Simulation summary

HSEsol gives the (001) surface of MoGe2O6 (C2/c) (10.6 Å film) a total magnetic moment per atom of 0.11 Bohr magnetons per atom. HISS predicts that a neutral missing S atom (VS) (site 2 of 2) in a sheet of ZrS2Br2 (30-atom cell) has a theoretical width of the largest electronic gap close to EF of 2.945 eV and a theoretical energy of the lowest unoccupied state relative to the highest occupied state of 2.945 eV.